Simulation summary

Within r2SCAN+rVV10, In-substituted Al0.67Sc0.33N in the rocksalt structure (In cation-site fraction 8.33%) (stress-free, one quasi-random Al28Sc16In4N48 cell) is found to have an effective coordination number of aluminum of 5.8, a mean bond length at Al sites of 2.080 Å, an effective coordination number of scandium of 5.9, a mean bond length at Sc sites of 2.176 Å, an effective coordination number of indium of 5.9 and a mean bond length at In sites of 2.218 Å. zinc blende Al0.67Sc0.33N with compensating vacancies on 2.08% of the cation sites and compensating vacancies on 2.08% of the N sites (stress-free, one quasi-random Al31Sc16N47 cell) was studied in r2SCAN+rVV10, where its effective coordination number of aluminum equals 3.9, its mean bond length at Al sites equals 1.901 Å, its effective coordination number of scandium equals 3.9, its mean bond length at Sc sites equals 2.075 Å, its effective coordination number of nitrogen equals 3.7 and its mean bond length at N sites equals 1.942 Å. Within r2SCAN+rVV10, AlN with 33.3% cation-site Sc doping in the layered-hexagonal (h-BN-type) phase, layers held planar (clamped to the wurtzite phase's (0001) plane at -2% biaxial strain, one quasi-random Al32Sc16N48 cell) is found to have an effective coordination number of aluminum of 3.2, a mean bond length at Al sites of 1.806 Å, an effective coordination number of scandium of 4.1, a mean bond length at Sc sites of 2.006 Å, an effective coordination number of nitrogen of 3.2 and a mean bond length at N sites of 1.853 Å. Within r2SCAN+rVV10, vacancy-compensated Al-doped HfO2 (monoclinic, P21/c) with 12.5% Al on cation sites and 3.12% vacancies on O sites (clamped to the polar phase's (001) plane at -2% biaxial strain, in its own lowest orientation, one quasi-random Hf28Al4O62 cell) is found to have an effective coordination number of aluminum of 5.5, a mean bond length at Al sites of 1.913 Å, an effective coordination number of hafnium of 6.4, a mean bond length at Hf sites of 2.102 Å, an effective coordination number of oxygen of 3.2 and a mean bond length at O sites of 2.072 Å. wurtzite AlN with Yb on 8.33% of the cation sites (stress-free, one quasi-random Al44Yb4N48 cell) was studied in r2SCAN+rVV10, where its effective coordination number of aluminum equals 4.0, its mean bond length at Al sites equals 1.898 Å, its effective coordination number of ytterbium equals 4.0, its mean bond length at Yb sites equals 2.154 Å, its effective coordination number of nitrogen equals 3.9 and its mean bond length at N sites equals 1.906 Å. Ca-doped rocksalt Al0.67Sc0.33N with 12.5% cation substitution and charge-compensating vacancies on 4.17% of the nitrogen sites (stress-free, one quasi-random Al26Sc16Ca6N46 cell) was studied in r2SCAN+rVV10, where its effective coordination number of aluminum equals 5.0, its mean bond length at Al sites equals 2.034 Å, its effective coordination number of scandium equals 5.5, its mean bond length at Sc sites equals 2.182 Å, its effective coordination number of calcium equals 5.3 and its mean bond length at Ca sites equals 2.357 Å. wurtzite AlN in which Si replaces 4.17% of the cations and C replaces 4.17% of the anions (stress-free, one quasi-random Al46Si2C2N46 cell) was studied in r2SCAN+rVV10, where its effective coordination number of aluminum equals 4.0, its mean bond length at Al sites equals 1.893 Å, its effective coordination number of silicon equals 4.0, its mean bond length at Si sites equals 1.798 Å, its effective coordination number of nitrogen equals 4.0 and its mean bond length at N sites equals 1.888 Å. Within r2SCAN+rVV10, wurtzite AlN with 25% Ca and 25% Ge on the cation sublattice (stress-free, one quasi-random Al24Ca12Ge12N48 cell) is found to have an effective coordination number of aluminum of 3.8, a mean bond length at Al sites of 1.903 Å, an effective coordination number of calcium of 4.1, a mean bond length at Ca sites of 2.285 Å, an effective coordination number of germanium of 3.7 and a mean bond length at Ge sites of 1.870 Å. zinc-blende Al0.75Sc0.25N co-doped with 4.17% Mg on the cation sublattice and 4.17% O on the anion sublattice (stress-free, one quasi-random Al34Sc12Mg2N46O2 cell) was studied in r2SCAN+rVV10, where its effective coordination number of aluminum equals 4.0, its mean bond length at Al sites equals 1.906 Å, its effective coordination number of scandium equals 4.0, its mean bond length at Sc sites equals 2.061 Å, its effective coordination number of magnesium equals 4.0 and its mean bond length at Mg sites equals 2.038 Å. Within r2SCAN+rVV10, Al0.67Sc0.33N with 16.7% cation-site Ga doping in the layered-hexagonal (h-BN-type) phase, layers held planar (clamped to the wurtzite phase's (0001) plane at 0% biaxial strain, one quasi-random Al24Sc16Ga8N48 cell) is found to have an effective coordination number of aluminum of 3.4, a mean bond length at Al sites of 1.851 Å, an effective coordination number of scandium of 4.3, a mean bond length at Sc sites of 2.047 Å, an effective coordination number of gallium of 3.3 and a mean bond length at Ga sites of 1.882 Å. wurtzite AlN with a Sc cation site fraction of 41.7% and every dopant column along c fully occupied (stress-free, Al28Sc20N48 cell) was studied in r2SCAN+rVV10, where its effective coordination number of aluminum equals 4.0, its mean bond length at Al sites equals 1.902 Å, its effective coordination number of scandium equals 4.0, its mean bond length at Sc sites equals 2.091 Å, its effective coordination number of nitrogen equals 3.8 and its mean bond length at N sites equals 1.959 Å. Within r2SCAN+rVV10, rock salt AlN with Hf on 18.8% of the cation sites and compensating vacancies on 6.25% of the cation sites (stress-free, one quasi-random Al36Hf9N48 cell) is found to have an effective coordination number of aluminum of 5.7, a mean bond length at Al sites of 2.039 Å, an effective coordination number of hafnium of 5.7, a mean bond length at Hf sites of 2.136 Å, an effective coordination number of nitrogen of 5.4 and a mean bond length at N sites of 2.058 Å. layered hexagonal (held flat) Al0.67Sc0.33N with Si on 18.8% of the cation sites and compensating vacancies on 6.25% of the cation sites (stress-free, one quasi-random Al20Sc16Si9N48 cell) was studied in r2SCAN+rVV10, where its effective coordination number of aluminum equals 4.3, its mean bond length at Al sites equals 1.952 Å, its effective coordination number of scandium equals 4.6, its mean bond length at Sc sites equals 2.095 Å, its effective coordination number of silicon equals 3.8 and its mean bond length at Si sites equals 1.800 Å. Within r2SCAN+rVV10, AlN with 33.3% cation-site Gd doping in the layered-hexagonal (h-BN-type) phase, layers held planar (stress-free, one quasi-random Al32Gd16N48 cell) is found to have an effective coordination number of aluminum of 3.9, a mean bond length at Al sites of 1.950 Å, an effective coordination number of gadolinium of 4.6, a mean bond length at Gd sites of 2.283 Å, an effective coordination number of nitrogen of 3.4 and a mean bond length at N sites of 2.001 Å. Within r2SCAN+rVV10, wurtzite Al0.67Sc0.33N with La on 8.33% of the cation sites (stress-free, one quasi-random Al28Sc16La4N48 cell) is found to have an effective coordination number of aluminum of 4.0, a mean bond length at Al sites of 1.918 Å, an effective coordination number of scandium of 4.0, a mean bond length at Sc sites of 2.095 Å, an effective coordination number of lanthanum of 4.0 and a mean bond length at La sites of 2.339 Å. Within r2SCAN+rVV10, Mg-Ta codoped zincblende AlN with 25% and 12.5% of the cations replaced, respectively (stress-free, one quasi-random Al30Mg12Ta6N48 cell) is found to have an effective coordination number of aluminum of 3.8, a mean bond length at Al sites of 1.895 Å, an effective coordination number of tantalum of 3.9, a mean bond length at Ta sites of 1.939 Å, an effective coordination number of magnesium of 3.9 and a mean bond length at Mg sites of 2.063 Å.